Within RPBE//rev-vdW-DF2, the decomposition of the AlO adsorbate to Al and O adatoms on tungsten (110) (remark: this method puts whole depositions too far uphill) is found to have a reaction energy with each species adsorbed separately of -0.47 eV.
Within r²SCAN+rVV10, the reaction HCl(g) → HCl(surface, split or whole) on rearranged form of hydroxylated hexagonal La2O3(0001), with OH, after adsorbing 3.3 HCl per nm² (1.20 nm² cell) (remark: not checked against measurements; a rebuilt layer, which a real surface needn't reach) is found to have a mean reaction energy between zero coverage and this coverage of -2.19 eV and a ΔE_r averaged over the coverage interval starting at 1.7 nm⁻² and ending at this coverage of -2.01 eV.
Within RPBE, H diffusion along the Σ5 (310)[001] symmetric tilt grain boundary in fcc Ag (remark: the same calculation in r2SCAN missed its lab check) is found to have an interstitial H migration energy along [001] of 0.09 eV and an interstitial H migration energy along [1-30] of 0.17 eV.
Within transition-state theory on r²SCAN+rVV10, the reaction pyridine → C5H4N* + H* (by C-H scission, with the H going to the surface's N) on clean (100) surface of TiN (1.16 nm² cell, gas at 10 Pa) (remark: this method missed its lab check on sticking probabilities; its electronic state is in doubt; the product can fall back, so it assumes a further step that takes 1 s; with estimated vibrations) is found to have a log₁₀ of the net reaction rate per surface site (s⁻¹) at 150 °C, side reactions ignored of -12.4, a log₁₀ of the net reaction rate per surface site (s⁻¹) at 250 °C, side reactions ignored of -11.1, a log₁₀ of the net reaction rate per surface site (s⁻¹) at 350 °C, side reactions ignored of -11.3 and a log₁₀ of the net reaction rate per surface site (s⁻¹) at 450 °C, side reactions ignored of -11.5.
Within CCSD(T)//ωB97X-D3(BJ), the gas-phase dissociation MoO2Et → Mo(O)Et + O (remark: not checked against measurements; some of this molecule's thresholds have a large triples correction) is found to have a ΔE_diss(0 K) of 6.90 eV.
Within HISS, V_N near the Si3N4/GaN interface on the polar faces of GaN (4.0 Å into the amorphous Si3N4 from interface 2, the N face, (000-1), of GaN against Si3N4, at a site bonded to 3 Si, Fermi level at the VBM of GaN, against N2 molecules) (remark: one site in one model; not converged with the cell's size; not checked against measurements) is found to have an E_form(q = +3) of -5.32 eV.
an isolated system of one neutral phosphorus atom and one neutral barium atom (lowest electronic state found, relative to the separate atoms) was studied in scalar-relativistic CCSD(T) (remark: not checked against measurements), where its two-body interaction energy at 0.3 Å separation equals 5803.9 eV, its two-body interaction energy at 0.35 Å separation equals 3931.5 eV, its two-body interaction energy at 0.6 Å separation equals 891.5 eV, its two-body interaction energy at 0.7 Å separation equals 540.2 eV, its two-body interaction energy at 0.8 Å separation equals 346.1 eV and its two-body interaction energy at 0.9 Å separation equals 235.5 eV.
An O atom (bonded to 1 In, 2 Ga and 1 Zn; 3.19 Å from the defect) at an O vacancy holding one H (charge -1; as H on metal; the missing O was bonded to 1 In, 1 Ga and 1 Zn; nearest metals In at 1.5 Å, Ga at 1.6 Å, Ga at 2.6 Å, Ga at 3.5 Å and Ga at 3.6 Å) in amorphous-phase InGaZnO4 was studied in HSE06 on r²SCAN geometries (remark: such values missed their lab check; a learned potential made the glass; the structure isn't a minimum in HSE06; metals trap two of the electrons, and in HSE06 such forms are almost never as stable as charge +1), where its ¹⁷O quadrupolar coupling constant C_Q equals -2.17 MHz.
Within transition-state theory on HSE06-D3(BJ)//r²SCAN+rVV10, tetrakis(dimethylamido)hafnium adsorbed on a full inhibitor layer of acetic acid (bound by AcOH + OH* → C2H3O2* + H2O; 3.4 per nm²) on amorphous SiO2 with 4.1 OH per nm² (1.45 nm² cell, gas at 10 Pa) (remark: not checked against measurements; one patch of a glass that a learned potential made; the slab has a lower form; with estimated vibrations) is found to have a log10(equilibrium coverage) of the molecularly adsorbed species at 250 °C, as a fraction of sites and with reactions neglected of -9.9.
The reaction Si-N + NH3 → Si-NH2 + H-N of one molecule with one Si-N bond in vitreous Si3N4 (lowest found in a search over such bonds) was studied in r²SCAN on r²SCAN+rVV10 geometries (remark: barely checked against measurements; a learned potential made the glass; probably about 0.2 eV too low, to judge by coupled cluster on molecules; the attacked bond doesn't fully break), where its barrier height ΔE‡ relative to the infinitely separated molecule and glass equals 0.93 eV.
a stack of Al2O3 on 4H-SiC(0001) (interface 1, the Si face, (0001), of 4H-SiC against Al2O3) was studied in TASK (remark: one small model of the interface; the same calculation in HSE06 missed its lab check), where its valence band offset (VBM of 4H-SiC less that of amorphous Al2O3) equals 1.39 eV and its conduction band offset (CBM of amorphous Al2O3 less that of 4H-SiC) equals 1.78 eV.
Within DFT (PBEsol), the band of the antisymmetric Ge-H stretch of GeH3 bonded to Si (one mode per cell) at the reacting site after the step GeH4(g) → GeH3* + H* (at the two atoms of one dimer (bare Si and bare Si)) on clean Si0.75Ge0.25(001)-2×1 (2.4 nm² cell) (remark: not checked against measurements; the product may have lower forms; rough, from few k-points) is found to have an infrared intensity per cell, sum of the two in-plane polarizations of 170 km/mol.
Within a mean-field microkinetic model on rev-vdW-DF2 (worse than guessing on published processes), thermal ALD of Ir on Ir(111) from Ir(CH2CHCHCH2)Cp, then N2O (doses: 10 Pa for 2 s then 100 Pa for 10 s, with 5 s purges) (remark: this model missed its lab check; the model has no sink for the precursor's carbon, so any that stays limits growth; etching; that may be false, as this functional puts deposition too far uphill; the outcome rests on a by-product's vapour pressure, which is very unsure; etching may be this functional's error) is found to have a net number of Ir atoms deposited per unit area per cycle at 400 °C of -0.54 atoms/nm².
Within r²SCAN+rVV10//rev-vdW-DF2, the reaction Mo(NH)Br3* + H* → Mo(NH)Br2* + HBr* on Mo/N-terminated β-Mo2N(001) (remark: this method puts whole depositions too far uphill; the program warned about an electronic state) is found to have a reaction energy with each species adsorbed separately of 2.19 eV.
Within detailed balance with unit sticking on r²SCAN+rVV10//rev-vdW-DF2, BF3 adsorbed on Mo(321) (remark: the same calculation in rev-vdW-DF2 missed its lab check on binding energies) is found to have a log10 of the desorption rate constant in s⁻¹ at 200 °C of 5.3, a log10 of the desorption rate constant in s⁻¹ at 300 °C of 7.1 and a log10 of the desorption rate constant in s⁻¹ at 400 °C of 8.3.
Within r²SCAN with half a core hole, an O atom (neighbours In at 2.01 Å (which has 6 O), In at 2.05 Å (6 O), In at 2.22 Å (5 O)) in amorphous mixed oxide of indium, gallium and zinc in the atomic proportions 10:1:1 (defect-free, quenched sample 4, 1 eV broadening, energy scale calibrated to ZnO's measured peak) (remark: such values missed their lab check; a learned potential made the glass) is found to have an O K-edge absorption threshold (taken at a cross-section of 0.25 Mb) of 531.17 eV, an O K-edge absorption centroid position in the 528–548 eV window of 538.34 eV, a X-ray absorption peak energy E_p (O K edge, 1st of 3 peaks) of 533.8 eV, an O K-edge NEXAFS peak energy (2nd peak out of 3) of 536.5 eV and a position of the 3rd of 3 oxygen K-edge X-ray absorption peaks of 541.0 eV.
gaseous GeH(tBu) (name: (tert-butyl)hydridogermanium) was studied in ωB97M-V//ωB97X-D3(BJ) (remark: not checked against measurements), where its adiabatic ionization potential equals 7.75 eV.
CTi2 [No. 227] (r2SCAN structure) was studied in LAK, where its average Fermi velocity equals 3.59 ×10⁵ m/s.
The nearest metal to an H on metal at interstitial H (charge -1) in amorphous mixed oxide of indium, gallium and zinc in the atomic proportions 1:3:2 was studied in LAK ΔSCF on r²SCAN geometries (remark: not checked against measurements; a learned potential made the glass; some sites include a lasting rearrangement of the glass; most sites probably have a lower form), where its 1σ width of the Ga 2p core-level shift (CLS) distribution for the 6 sites where that species is Ga equals 0.29 eV and its 1σ width of the In 3d core-level shift (CLS) distribution for the 4 sites where that species is In equals 0.37 eV.
Within r2SCAN meta-GGA, Ag on N's site in Ti2N [P42/mnm] (remark: not checked against measurements) is found to have an E_sol(Ag) vs. bulk Ag and N2 of 9.30 eV.
Ni2PSn [No. 62] (r2SCAN structure, axes b < c < a) was studied in HSE06 + Boltzmann transport with a constant mean free path (remark: the same calculation in r2SCAN missed its lab check; so anisotropic that a polycrystal's value can lie far from the mean), where its Hall carrier concentration n_H at 295 K (from the magnitude of the mean R_H) equals 5.40 ×10²² cm⁻³ and its carrier Hall mobility normalised to a mean free path of 1 nm at 295 K equals 0.755 cm²/(V s).
SiCl(CH3)2* → Si(CH3)2* + Cl* on Co(0001) was studied in RPBE//rev-vdW-DF2, where its E_a from the adsorbed reactant equals 0.08 eV.
Within DFT (PBEsol), a single Sb_ad on Si(111) with all top-layer Si atoms singly H-terminated (unreacted with the surface) (remark: the same calculation in r2SCAN+rVV10 missed its lab check; rests on an intact structure that is metastable against reacting with the surface) is found to have an adatom binding energy E_b, free-atom reference (positive = bound) of 0.13 eV.
Within HSE06 on r²SCAN+rVV10 geometries, a free-standing (100) film of 2 cation layers cut from polar orthorhombic (Pca21) Hf0.5Zr0.5O2 (polar axis c, Hf and Zr in alternate planes, with 2 H2O taken up on each face per 26 Å² cell) (remark: not checked against measurements; sensitive to the arrangement of H; the k-mesh can miss a band edge) is found to have an electron affinity (EA) based on the bulk conduction band edge, on the face with positive polarisation charge of 1.14 eV and an electron affinity (EA) based on the bulk conduction band edge, on the face with negative polarisation charge of 1.30 eV.